{"compound": "tetragonal intermetallic Fe13Ir3", "space_group": "P4/mmm", "method": "GGA-PBEsol", "density of states within about 0.4 eV of the Fermi level [states/eV per atom]": 0.858, "spin polarisation near the Fermi level [%]": 8.17, "largest spin moment on one atom [μB]": 2.636}
{"compound": "cubic Au1 Ge1 Sb1", "space_group": "P213", "system": "fixed AuSnSb cell", "method": "BEEF-vdW", "density of states within about 0.4 eV of the Fermi level [states/eV per atom]": 0.563}
{"compound": "monoclinic Cd6 S3 Se4 Sn1", "space_group": "Cm", "system": "biaxial ε_∥ = -1%, (001) plane", "method": "GGA-PBEsol", "density of states within about 0.4 eV of the Fermi level [states/eV per atom]": 0.082, "energy relative to the unstrained cell [meV/atom]": 1.805, "mean in-plane stress, positive in tension [GPa]": -1.198}
{"compound": "tetragonal intermetallic V2TaIr9", "space_group": "P4/mmm", "method": "r²SCAN", "density of states within about 0.4 eV of the Fermi level [states/eV per atom]": 0.509, "shear modulus (Hill average) [GPa]": 230.4, "Young's modulus (Hill average) [GPa]": 566.4, "elastic constant C11 [GPa]": 578.3, "elastic constant C12 [GPa]": 235.2, "elastic constant C13 [GPa]": 232.0}
{"compound": "ZrSn3S7Te", "space_group": "P3m1", "system": "-1.6% uniaxial strain along [1-100]", "method": "rev-vdW-DF2", "density of states within about 0.4 eV of the Fermi level [states/eV per atom]": 0.222, "energy relative to the unstrained cell [meV/atom]": 1.795, "uniaxial stress, positive in tension [GPa]": -1.510}
{"compound": "orthorhombic intermetallic Fe14CoCd", "space_group": "Cmmm", "system": "biaxial ε_∥ = +2.4%, (001) plane", "method": "GGA-PBEsol", "density of states within about 0.4 eV of the Fermi level [states/eV per atom]": 0.919, "spin polarisation near the Fermi level [%]": 1.68, "largest spin moment on one atom [μB]": 2.435, "mean in-plane stress, positive in tension [GPa]": 6.583}
{"compound": "Zr2Li3Ga", "space_group": "Fmmm", "method": "GGA-PBEsol", "density of states within about 0.4 eV of the Fermi level [states/eV per atom]": 0.555}
{"compound": "orthorhombic ordered Ta0.625Nb0.375N", "space_group": "Amm2", "method": "DFT-LDA", "density of states within about 0.4 eV of the Fermi level [states/eV per atom]": 0.192}
{"compound": "trigonal barium vanadium oxide Ba5V5O14", "space_group": "P-3m1", "method": "GGA-PBEsol", "density of states within about 0.4 eV of the Fermi level [states/eV per atom]": 0.395, "spin polarisation near the Fermi level [%]": 49.67, "largest spin moment on one atom [μB]": 1.111}
{"compound": "hexagonal ordered Mg2PdGa0.5Al0.5", "space_group": "P-6m2", "method": "MS-B86bl", "remark": "doubtful: the k-mesh, or the interpolation on it, may be too coarse", "density of states within about 0.4 eV of the Fermi level [states/eV per atom]": 0.287}
{"compound": "tetragonal intermetallic Ni6AgAuZn4", "space_group": "I4/mmm", "method": "r²SCAN", "density of states within about 0.4 eV of the Fermi level [states/eV per atom]": 0.510}
{"compound": "trigonal platinum tin tantalum sulfide PtSn2Ta2S10", "space_group": "P-3m1", "method": "DFT-LDA", "density of states within about 0.4 eV of the Fermi level [states/eV per atom]": 0.253}
{"compound": "triclinic cobalt palladium antimonide CoPd2Sb8", "space_group": "P-1", "method": "GGA-PBEsol", "density of states within about 0.4 eV of the Fermi level [states/eV per atom]": 0.433}
{"compound": "Pt8Cu3AgGa4", "space_group": "Immm", "system": "at 2.5 GPa", "method": "LDA (VWN)", "density of states within about 0.4 eV of the Fermi level [states/eV per atom]": 0.262}
{"compound": "NiAs-type IrSn", "space_group": "P63/mmc", "method": "SCAN", "density of states within about 0.4 eV of the Fermi level [states/eV per atom]": 0.418}
{"compound": "cubic nickel platinum silicide NiPt3Si8", "space_group": "Pm-3m", "method": "GGA-PBEsol", "density of states within about 0.4 eV of the Fermi level [states/eV per atom]": 0.327}